DFT results

1. W-Ru-Cu compound W2Ru5Cu (Amm2, No. 38): HSE06 density of states within about 0.2 eV of the Fermi level 0.524 states/eV per atom, shear modulus (Hill average) 157.9 GPa, Young's modulus (Hill average) 408.2 GPa, Poisson's ratio (Hill average) 0.292, longitudinal speed of sound in a polycrystal 6.142 km/s, transverse speed of sound in a polycrystal 3.329 km/s
2. W-Cu-Al compound WCuAl (Imma, No. 74): HSE12s density of states within about 0.2 eV of the Fermi level 0.215 states/eV per atom
3. Li-Sc-In-Al compound LiScInAl (Pmmm, No. 47): r²SCAN density of states within about 0.2 eV of the Fermi level 0.357 states/eV per atom, mean Fermi velocity 6.662 10⁵ m/s
4. Mo-Pt-Ga compound MoPtGa (Cmmm, No. 65), +2% [100] uniaxial strain, lateral dimensions fixed: HSE06 (remark: doubtful: it relaxed to a cell whose proportions differ from the given one's by over 8%) density of states within about 0.2 eV of the Fermi level 0.284 states/eV per atom, energy relative to the unstrained cell 4.213 meV/atom, uniaxial stress, positive in tension 4.267 GPa
5. ZnSbAs (P3m1), -3% biaxial strain in the (0001) plane: HSE06 density of states within about 0.2 eV of the Fermi level 0.285 states/eV per atom, mean Fermi velocity 11.02 10⁵ m/s
6. PbHgSe2 (lead mercury selenide) (R-3m, No. 166): PBEsol density of states within about 0.2 eV of the Fermi level 0.212 states/eV per atom, mean Fermi velocity 4.812 10⁵ m/s, energy relative to the P3m1 structure 19.04 meV/atom
7. Cr-Rh compound CrRh4 (I4/m, No. 87), ε_biax = -3% in the (001) plane, all other strains zero: PBEsol density of states within about 0.2 eV of the Fermi level 1.131 states/eV per atom, spin polarisation near the Fermi level 4.20 %, largest spin moment on one atom 0.553 μB, energy relative to the unstrained cell 49.06 meV/atom, mean in-plane stress, positive in tension -21.19 GPa
8. Pd4Cu3Ge (I4/mmm), -1.2% biaxial strain in the (001) plane: PBEsol density of states within about 0.2 eV of the Fermi level 0.346 states/eV per atom, energy relative to the unstrained cell 2.073 meV/atom, mean in-plane stress, positive in tension -1.741 GPa
9. Fe-Co-Ni compound FeCo2Ni2 (R3m, No. 160): mBEEF density of states within about 0.2 eV of the Fermi level 1.010 states/eV per atom, spin polarisation near the Fermi level -73.84 %, largest spin moment on one atom 2.743 μB
10. Pd-Au compound PdAu4 (Immm, No. 71): HSEsol density of states within about 0.2 eV of the Fermi level 0.230 states/eV per atom
11. HfAgF6 (hafnium silver fluoride) (Fm-3m, No. 225): rSCAN density of states within about 0.2 eV of the Fermi level 0.717 states/eV per atom
12. Ta-Ti-W-Pt compound Ta3TiW2Pt2 (I4mm, No. 107): mBEEF density of states within about 0.2 eV of the Fermi level 0.725 states/eV per atom
13. Y4AgAuZn2 (Pmm2): HSEsol density of states within about 0.2 eV of the Fermi level 0.487 states/eV per atom
14. Ti2CoPtSi2 (titanium cobalt platinum silicide) (R3m, No. 160), using the Ti2CoNiSi2 cell parameters: OFR2 density of states within about 0.2 eV of the Fermi level 0.515 states/eV per atom
15. ZrB (zirconium boride) (Pnma, No. 62), using the TiB cell parameters: HSE06 density of states within about 0.2 eV of the Fermi level 0.401 states/eV per atom, shear modulus (Hill average) 211.0 GPa, Young's modulus (Hill average) 534.8 GPa, Poisson's ratio (Hill average) 0.267, longitudinal speed of sound in a polycrystal 9.050 km/s, transverse speed of sound in a polycrystal 5.101 km/s
16. MnB2 (manganese boride) (P6/mmm, No. 191): LDA (remark: not the ground state) density of states within about 0.2 eV of the Fermi level 0.328 states/eV per atom, mean Fermi velocity 4.859 10⁵ m/s, spin polarisation near the Fermi level -2.88 %, largest spin moment on one atom 1.645 μB [measured: ordered moment 2.6 μB (for Mn, 77 K)]
17. Mg3RuAu2 (P4/mmm): r²SCAN density of states within about 0.2 eV of the Fermi level 0.480 states/eV per atom, shear modulus (Hill average) 43.39 GPa, Young's modulus (Hill average) 114.5 GPa, elastic constant C11 131.6 GPa, elastic constant C12 99.29 GPa, elastic constant C13 78.06 GPa
18. ZrTiNbSb (zirconium titanium niobium antimonide) (I4/mmm, No. 139): r2SCAN+D3(BJ)-ATM density of states within about 0.2 eV of the Fermi level 0.637 states/eV per atom
19. Sc-Ir-Cd compound ScIr2Cd (Fm-3m, No. 225): r2SCAN+SOC density of states within about 0.2 eV of the Fermi level 0.493 states/eV per atom
20. SnZrSe2Te2 (Cm), -3.6% biaxial strain in the (100) plane, other dimensions held: rev-vdW-DF2 density of states within about 0.2 eV of the Fermi level 0.302 states/eV per atom, energy relative to the unstrained cell 24.63 meV/atom, mean in-plane stress, positive in tension -3.933 GPa
21. CuN2 (copper nitride) (R-3m, No. 166), using the CuO2 cell parameters: r2SCAN+D3(BJ) density of states within about 0.2 eV of the Fermi level 0.460 states/eV per atom, mean Fermi velocity 3.840 10⁵ m/s
22. LaFeAl2O6 (P4/mmm): LDA (remark: not the ground state) density of states within about 0.2 eV of the Fermi level 0.129 states/eV per atom, spin polarisation near the Fermi level -74.64 %, largest spin moment on one atom 3.825 μB
23. Mg4RuCu3 (P4/mmm), on the lattice of Mg4RuAg3: LDA density of states within about 0.2 eV of the Fermi level 0.625 states/eV per atom
24. WCrPd4 (P4/mmm), on the lattice of WMoPd4: r²SCAN density of states within about 0.2 eV of the Fermi level 0.953 states/eV per atom
25. HfZr3N4 (hafnium zirconium nitride) (C2/m, No. 12), under uniaxial strain of -1.5% in the [100] direction: vdW-DF2 density of states within about 0.2 eV of the Fermi level 0.353 states/eV per atom, energy relative to the unstrained cell 2.627 meV/atom, uniaxial stress, positive in tension -4.250 GPa
26. Mg3HfAu4 (P4/mmm): LDA density of states within about 0.2 eV of the Fermi level 0.466 states/eV per atom
27. NiMoSb2 (nickel molybdenum antimonide) (P63/mmc, No. 194): PBEsol density of states within about 0.2 eV of the Fermi level 0.461 states/eV per atom, shear modulus (Hill average) 67.06 GPa, Young's modulus (Hill average) 173.9 GPa, elastic constant C11 190.0 GPa, elastic constant C12 100.7 GPa, elastic constant C13 120.8 GPa
28. Fe2TeSeS2 (Pm, No. 6), external pressure of 12 GPa: PBEsol density of states within about 0.2 eV of the Fermi level 0.129 states/eV per atom
29. NbTi2Te6 (niobium titanium telluride) (C2/m, No. 12): r2SCAN+rVV10 density of states within about 0.2 eV of the Fermi level 0.582 states/eV per atom
30. Cd3MgS3Se (Pmmm, No. 47), -0.75% biaxial strain parallel to (100): optB88-vdW density of states within about 0.2 eV of the Fermi level 0.136 states/eV per atom, energy relative to the unstrained cell 0.944 meV/atom, mean in-plane stress, positive in tension -0.994 GPa
31. TiWN2 (titanium tungsten nitride) (P3m1, No. 156), under uniaxial strain of +1.6% in the [1-100] direction: LAK density of states within about 0.2 eV of the Fermi level 0.568 states/eV per atom
32. Ti-Ta-Fe-Pt compound TiTaFePt (F-43m, No. 216): HSE06 (remark: doubtful) density of states within about 0.2 eV of the Fermi level 0.690 states/eV per atom, spin polarisation near the Fermi level -29.17 %, largest spin moment on one atom 2.643 μB